RPBE ΔSCF on r2SCAN+rVV10 geometries gives a Cl atom (bonded to Mo; one of 3 alike) of intact adsorbed MoOCl4 on O(2×1)/Mo(110) with threefold-hollow adsorption at θ_O = 0.5 (adsorbate coverage of 0.89 per nm²) (remark: its lab check passed, but had no case like this; partly dissociated, with a bond stretched by over 18%; at best metastable, as a reacted form is lower) a Cl 2p3/2 BE (vs. E$_{F}$, one-point calibration to experiment) of 197.73 eV. HSE06 ΔSCF on r2SCAN+rVV10 geometries predicts that a Cl atom (in AlCl2; bonded to Al) of reacted AlCl3 (split into AlCl2 (on Ga and O) and Cl (on Ga)) on bare β-Ga2O3(010) (coverage 0.73 per nm²) (remark: its lab check passed, but had no case like this; the surface is metastable, as it has a lower form; other products may be lower) has a BE(Cl 2p3/2) relative to E$_{vac}$ of the surface prior to adsorption (single-line experimental calibration) of 204.98 eV. r2SCAN ΔSCF on r2SCAN+rVV10 geometries predicts that a Cl atom (bonded to Ga; one of 3 alike) of intact adsorbed GaCl3 on TMS-functionalized α-cristobalite SiO$_{2}$(101) with 2.4 O-TMS and 2.4 OH per nm² (adsorbate coverage of 0.61 per nm²) (remark: its lab check passed, but had no case like this; one of several forms of this termination) has a BE(Cl 2p3/2) relative to E$_{vac}$ of the surface prior to adsorption (single-line experimental calibration) of 204.24 eV. HSE06 ΔSCF on r2SCAN+rVV10 geometries gives a Cl atom (in Cl3Si; bonded to Si; one of 3 alike) of reacted SiCl4 (split into Cl3Si (on O) and Cl (on Hf)) on am-HfO$_{2}$ with a surface F concentration of 6.7 at./nm² (adsorbate coverage of 0.84 per nm²) (remark: its lab check passed, but had no case like this; one small patch, and a learned potential made the glass; the surface is metastable, as it has a lower form; other products may be lower) a BE(Cl 2p3/2) relative to E$_{vac}$ of the surface prior to adsorption (single-line experimental calibration) of 205.65 eV. HSE06 ΔSCF on r2SCAN+rVV10 geometries predicts that a Cl atom (bonded to 3 Y of the surface) of reacted HCl (split into Cl (on Y) and H (on O)) on C-type (bixbyite) Y$_{2}$O$_{3}$(111) without adsorbates (adsorbate coverage of 0.52 per nm²) (remark: its lab check passed, but had no case like this; other products may be lower) has a BE(Cl 2p3/2) relative to E$_{vac}$ of the surface prior to adsorption (single-line experimental calibration) of 203.36 eV. PBEsol ΔSCF on r2SCAN+rVV10 geometries gives a Cl atom (bonded to Ti, and to W of the surface; one of 4 alike) of intact adsorbed TiCl4 on bare W(110) surface (adsorbate coverage of 0.88 per nm²) (remark: its lab check passed, but had no case like this; at best metastable, as a reacted form is lower) a Cl 2p3/2 BE (vs. E$_{F}$, one-point calibration to experiment) of 198.86 eV. PBEsol ΔSCF on r2SCAN+rVV10 geometries predicts that a Cl atom (bonded to Ge; one of 3 alike) of intact adsorbed GeCl4 on Ru(0001)-(2×2) with 0.25 ML of O in hcp sites (adsorbate coverage of 0.99 per nm²) (remark: its lab check passed, but had no case like this; at best metastable, as a reacted form is lower) has a Cl 2p3/2 BE (vs. E$_{F}$, one-point calibration to experiment) of 199.15 eV. HSE06 ΔSCF on r2SCAN+rVV10 geometries predicts that a Cl atom (in Cl5Si2; bonded to Si; one of 5 alike) of reacted Si2Cl6 (split into Cl5Si2 (on P) and Cl (on In)) on bare InP(110) surface (adsorbate coverage of 0.68 per nm²) (remark: its lab check passed, but had no case like this; other products may be lower) has a BE(Cl 2p3/2) relative to E$_{vac}$ of the surface prior to adsorption (single-line experimental calibration) of 204.87 eV. PBEsol ΔSCF on r2SCAN+rVV10 geometries gives a Cl atom (bonded to Hf; Cl-Hf 2.41 Å) of intact adsorbed HfCl4 on fluorinated hexagonal (wurtzite) ZnO(10$\bar{1}$0) with a surface F density of 11.9 nm⁻² (adsorbate coverage of 0.75 per nm²) (remark: its lab check passed, but had no case like this; the surface is metastable, as it has a lower form; at best metastable, as a reacted form is lower; a bond of the surface opens) a BE(Cl 2p3/2) relative to E$_{vac}$ of the surface prior to adsorption (single-line experimental calibration) of 205.49 eV. HSE06 ΔSCF on r2SCAN+rVV10 geometries gives a Cl atom (bonded to Ti; accepting an H bond from O; one of 2 alike) of intact adsorbed TiCl4 on hydroxylated (001) surface of anatase TiO$_{2}$ with 4.7 terminal OH groups per nm² (adsorbate coverage of 0.78 per nm²) (remark: its lab check passed, but had no case like this; the real surface's full reconstruction is left out; a bond of the surface opens) a BE(Cl 2p3/2) relative to E$_{vac}$ of the surface prior to adsorption (single-line experimental calibration) of 204.39 eV. RPBE ΔSCF on r2SCAN+rVV10 geometries gives a Cl atom (bonded to Ta of the surface; one of 3 alike) of reacted PCl3 (split into P (on N and Ta) and 3 × Cl (on Ta)) on bare cubic TaN(100), distorted (coverage 0.65 per nm²) (remark: its lab check passed, but had no case like this; the thin slab distorts; the surface is metastable, as it has a lower form; the slab is probably too thin, so it may be 0.4 eV off; other products may be lower) a Cl 2p3/2 BE (vs. E$_{F}$, one-point calibration to experiment) of 198.21 eV. LAK ΔSCF on r2SCAN geometries gives an added Cl atom (bonded to 5 Ti at 2.31 to 2.40 Å; 0.8 Å into the electrode from the electrode's outer plane) at Cl on C's site (0.8 Å into the electrode from the electrode's outer plane) in a stack of metal-insulator-metal stack (monoclinic HfO$_{2}$(001), Ti$_{3}$AlC(001) electrodes) (remark: atoms' shifts narrowly missed their lab check; one small model of the interface; includes a wider rearrangement of the stack; the stack's own moments are left out) a Fermi-level-referenced Cl 2p3/2 binding energy (calibrated with one measured line) of 200.76 eV. r2SCAN ΔSCF on r2SCAN+rVV10 geometries predicts that a Cl atom (in Cl5Si2; bonded to Si; one of 5 alike) of reacted Si2Cl6 (split into Cl5Si2 (on As) and Cl (on Ga)) on bare In$_{0.5}$Ga$_{0.5}$As(110) surface (adsorbate coverage of 0.69 per nm²) (remark: its lab check passed, but had no case like this; the alloy is an ordered stand-in; other products may be lower) has a BE(Cl 2p3/2) relative to E$_{vac}$ of the surface prior to adsorption (single-line experimental calibration) of 205.15 eV. r2SCAN ΔSCF on r2SCAN+rVV10 geometries gives a Cl atom (bonded to 3 Ni of the surface) of the adsorbed product of the step MoCl5 → MoCl4* + Cl* on bare Ni(111) surface (adsorbate coverage of 1.20 per nm²) (remark: its lab check passed, but had no case like this; the product may have lower forms) a Cl 2p3/2 BE (vs. E$_{F}$, one-point calibration to experiment) of 198.53 eV. PBEsol ΔSCF on r2SCAN+rVV10 geometries gives a Cl atom (bonded to Si, and to Si of the surface) of intact adsorbed SiH2Cl2 on pristine (10$\bar{1}$0) facet of β-phase Si$_{3}$N$_{4}$ (adsorbate coverage of 0.76 per nm²) (remark: its lab check passed, but had no case like this; at best metastable, as a reacted form is lower) a BE(Cl 2p3/2) relative to E$_{vac}$ of the surface prior to adsorption (single-line experimental calibration) of 206.68 eV. r2SCAN ΔSCF on r2SCAN+rVV10 geometries predicts that a Cl atom (bonded to Si of the surface) of reacted ZrCl4 (split into Cl3FZr (with F from the slab, on F) and Cl (on Si)) on Si(111), with one F on each top Si atom (coverage 0.87 per nm²) (remark: its lab check passed, but had no case like this; an idealized termination; other products may be lower) has a BE(Cl 2p3/2) relative to E$_{vac}$ of the surface prior to adsorption (single-line experimental calibration) of 205.41 eV. RPBE ΔSCF on r2SCAN+rVV10 geometries predicts that a Cl atom (bonded to P; one of 2 alike) of intact adsorbed PCl3 on bare Rh(111) (coverage 1.01 per nm²) (remark: its lab check passed, but had no case like this; at best metastable, as a reacted form is lower) has a Cl 2p3/2 BE (vs. E$_{F}$, one-point calibration to experiment) of 199.13 eV. r2SCAN ΔSCF on r2SCAN+rVV10 geometries gives a Cl atom (bonded to Ti of the surface; Cl-surface Ti 2.26 Å; one of 2 alike) of reacted GeCl4 (split into Ge (on Si) and 4 × Cl (on Ti)) on clean C54 TiSi$_{2}$(001) surface (adsorbate coverage of 0.64 per nm²) (remark: its lab check passed, but had no case like this; the thin slab distorts; the surface is metastable, as it has a lower form; other products may be lower) a Cl 2p3/2 BE (vs. E$_{F}$, one-point calibration to experiment) of 197.92 eV. RPBE ΔSCF on r2SCAN+rVV10 geometries gives a Cl atom (in Cl4Mo; bonded to Mo, and to Ir of the surface; Cl-Mo 2.81 Å, Cl-surface Ir 2.40 Å) of reacted MoCl5 (split into Cl4Mo (on Ir and O) and Cl (on Ir)) on Ir(111) surface with a 1/4 ML (2×2) oxygen overlayer in fcc hollow sites (adsorbate coverage of 0.98 per nm²) (remark: its lab check passed, but had no case like this; other products may be lower) a Cl 2p3/2 BE (vs. E$_{F}$, one-point calibration to experiment) of 197.60 eV. r2SCAN ΔSCF on r2SCAN+rVV10 geometries predicts that a Cl atom (in AlCl2; bonded to Al, and to Ga of the surface) of reacted AlCl3 (split into AlCl2 (on Ga and N) and Cl (on Ga)) on bare GaN(10$\bar{1}$0) surface (adsorbate coverage of 1.01 per nm²) (remark: its lab check passed, but had no case like this; other products may be lower) has a BE(Cl 2p3/2) relative to E$_{vac}$ of the surface prior to adsorption (single-line experimental calibration) of 204.61 eV. RPBE ΔSCF on r2SCAN+rVV10 geometries gives a Cl atom (bonded to Ge, and to Cu of the surface; one of 2 alike) of intact adsorbed GeCl2 on bare Cu(111) surface (adsorbate coverage of 1.14 per nm²) (remark: its lab check passed, but had no case like this; at best metastable, as a reacted form is lower) a Cl 2p3/2 BE (vs. E$_{F}$, one-point calibration to experiment) of 198.43 eV. r2SCAN ΔSCF on r2SCAN+rVV10 geometries gives a Cl atom (bonded to Zn of the surface; accepting 2 H bonds from S) of reacted HCl (split into Cl (on Zn) and H (on S)) on zinc-blende ZnS(110) with as many H$_{2}$S as top-layer Zn, one in three dissociated to SH and H (adsorbate coverage of 0.82 per nm²) (remark: its lab check passed, but had no case like this; the surface is metastable, as it has a lower form; other products may be lower) a BE(Cl 2p3/2) relative to E$_{vac}$ of the surface prior to adsorption (single-line experimental calibration) of 202.85 eV. PBEsol ΔSCF on r2SCAN+rVV10 geometries predicts that a Cl atom (bonded to Si, and to Al of the surface; Cl-Si 2.09 Å, Cl-surface Al 2.38 Å) of intact adsorbed SiCl4 on AlN(0001) surface with three F atoms per four surface Al atoms (adsorbate coverage of 1.00 per nm²) (remark: its lab check passed, but had no case like this; the slab has an unscreened polarization field; the slab's own field lowers the top's lines by roughly 0.55 eV against the substrate's; at best metastable, as a reacted form is lower; a bond of the surface opens) has a BE(Cl 2p3/2) relative to E$_{vac}$ of the surface prior to adsorption (single-line experimental calibration) of 206.98 eV. PBEsol ΔSCF on r2SCAN+rVV10 geometries gives a Cl atom (in Cl3Ti; bonded to Ti; one of 3 alike) of the adsorbed product of the step TiCl4 → TiCl3* + Cl* on bare Au(111) surface (adsorbate coverage of 0.86 per nm²) (remark: its lab check passed, but had no case like this; the real surface's full reconstruction is left out; the product may have lower forms) a Cl 2p3/2 BE (vs. E$_{F}$, one-point calibration to experiment) of 198.23 eV.